Q: What does LDA give for Au substituting for Pd (12-fold site) in ZrPd7As2 (Fmmm) (1 in 21) (remark: doubtful: it includes the strain energy of another functional's geometry)?
A: The substitution energy is 0.68 eV.

Q: What does PBEsol give for Fe substituting for Ga (site 3 of 4) in Ga4Al3P2As5 (R3m) (1 in 12) (remark: doubtful: it relaxed to a cell whose proportions differ from the given one's by over 8%)?
A: The substitution energy is 1.93 eV.

Task: estimate the SG4 result for Sr substituting for Ba (4-fold site) in Ba4Mg3 (I4/mmm) (1 in 20) (remark: doubtful: it includes the strain energy of another functional's geometry).
Answer: substitution energy -0.01 eV

Q: What does PBEsol give for P substituting for Te in Co2PtTe4 (I41/amd) (1 in 16)?
A: The substitution energy is 0.23 eV.

Q: What does rev-vdW-DF2 give for N substituting for Se in stannite Cu2CdSnSe4 (I-42m) (1 in 16) (remark: doubtful: it includes the strain energy of another functional's geometry)?
A: The substitution energy is 2.04 eV.

Q: What does PBEsol give for the point defect Lu_Nb in AlNb2C MAX phase (No. 194) (on 1 of 16 sublattice sites)?
A: The substitution energy is 0.44 eV.

Task: estimate the LDA result for the point defect Ga_Sn (next to 2 S and 4 Se) in monoclinic SnHfSSe3 (No. 10) (on 1 of 4 sublattice sites) (remark: doubtful: it includes the strain energy of another functional's geometry).
Answer: substitution energy 0.15 eV

Q: What does r2SCAN give for the point defect Cr_B in cubic AgBC4N4 (No. 215) (on 1 of 4 sublattice sites)?
A: The substitution energy is 3.27 eV.

Task: estimate the r2SCAN+rVV10 result for Hf substituting for Pd in Pd2In3 (P-3m1) (1 in 12) (remark: doubtful).
Answer: substitution energy 2.16 eV

Q: What does AM05 give for the point defect Nb_Si in alpha-FeSi2 (on 1 of 16 sublattice sites) (remark: doubtful: it includes the strain energy of another functional's geometry)?
A: The substitution energy is 1.46 eV.

Q: What does PET-OMat-S (machine-learned potential) give for the point defect Sb_Ge in trigonal VTiZr3Ge3 (No. 162) (on 1 of 12 sublattice sites)?
A: The substitution energy is 0.61 eV.

Q: What does TM give for the point defect Zn_Rh in tetragonal RhTi2 (No. 139) (on 1 of 9 sublattice sites) (remark: doubtful: it includes the strain energy of another functional's geometry)?
A: The substitution energy is 1.58 eV.

Q: What does PET-MAD-S 1.6 (machine-learned potential) give for the point defect Nb_Ti in δ′-Ti2N (No. 141) (on 1 of 20 sublattice sites)?
A: The substitution energy is 0.69 eV.

Task: estimate the HSE06 result for the point defect S_Te (site 1 of 2) in monoclinic ordered CdSe0.6Te0.4 (No. 8) (on 1 of 6 sublattice sites) (remark: doubtful: it includes the strain energy of another functional's geometry).
Answer: substitution energy -0.43 eV

Task: estimate the optB88-vdW result for the point defect Pb_Al in tetragonal Al2La3O7 (No. 139) (on 1 of 8 sublattice sites) (remark: doubtful: it includes the strain energy of another functional's geometry).
Answer: substitution energy 7.64 eV

Task: estimate the LAK result for the point defect Ga_Sn in cubic SnIrNb6 (No. 200) (on 1 of 4 sublattice sites) (remark: doubtful: it includes the strain energy of another functional's geometry).
Answer: substitution energy -0.73 eV

Task: estimate the HSE06 result for Pb substituting for Nb (7-fold site) in Nb5Se4 (I4/m) (1 in 15).
Answer: substitution energy 3.64 eV

Q: What does r2SCAN+SOC give for the point defect Sb_Nb in hexagonal NbZr3C2N2 (No. 187) (on 1 of 4 sublattice sites) (remark: doubtful: it includes the strain energy of another functional's geometry)?
A: The substitution energy is 7.01 eV.

Task: estimate the r2SCAN result for the point defect Ni_Rh in rhombohedral CoRhLa6 (No. 148) (on 1 of 4 sublattice sites).
Answer: substitution energy 1.28 eV

Task: estimate the r2SCAN result for the point defect Te_Bi in orthorhombic Bi2ZnK4 (No. 20) (on 1 of 8 sublattice sites).
Answer: substitution energy -0.65 eV

Q: What does HSE06 give for the point defect F_N in MAX-phase AlTi2N (on 1 of 8 sublattice sites)?
A: The substitution energy is 1.44 eV.

Q: What does PET-OMat-S (machine-learned potential) give for Al substituting for Ga (next to 8 Ga and 4 Hf) in HfZrGa6 (P4/mmm) (1 in 24)?
A: The substitution energy is -0.03 eV.

Task: estimate the r2SCAN result for Zn substituting for Pd (site 5 of 5) in MnPd12Au3 (P4/mmm) (1 in 24).
Answer: substitution energy -1.26 eV

Task: estimate the PBEsol result for the point defect B_C in rhombohedral Ti2CSb (No. 166) (on 1 of 7 sublattice sites).
Answer: substitution energy 0.82 eV

Task: estimate the LDA result for the point defect Se_S in monoclinic KN2O2SF5 (No. 11) (on 1 of 4 sublattice sites) (remark: doubtful: it includes the strain energy of another functional's geometry).
Answer: substitution energy 2.59 eV

Q: What does r2SCAN give for the point defect In_Mg (site 2 of 3) in trigonal ordered Mg0.5Zn0.5O (No. 156) (on 1 of 9 sublattice sites)?
A: The substitution energy is 4.02 eV.

Q: What does r2SCAN give for the point defect Sr_Cs in tetragonal PdCs2I2Cl4 (No. 139) (on 1 of 8 sublattice sites)?
A: The substitution energy is -1.59 eV.

Task: estimate the PBEsol result for the point defect Ag_Pt (next to 2 Ga and 10 Pt) in tetragonal GaPt8 (No. 139) (on 1 of 24 sublattice sites).
Answer: substitution energy 0.27 eV

Task: estimate the r2SCAN result for Sb substituting for S (site 3 of 3) in Hg5ZnS3Se3 (P3m1) (1 in 9).
Answer: substitution energy 1.92 eV

Q: What does OFR2 give for the point defect Ru_Ir (8-fold site) in tetragonal Al4NiPtIr2 (No. 99) (on 1 of 8 sublattice sites) (remark: doubtful: it includes the strain energy of another functional's geometry)?
A: The substitution energy is 0.17 eV.

Q: What does r2SCAN+D3(BJ) give for Be substituting for Si in Mg2SiO4 (P-3m1) (1 in 6)?
A: The substitution energy is 6.77 eV.

Task: estimate the PET-MAD-S 1.6 (machine-learned potential) result for the point defect I_Se (site 1 of 2) in orthorhombic Y4AsSe3 (No. 65) (on 1 of 12 sublattice sites).
Answer: substitution energy 2.37 eV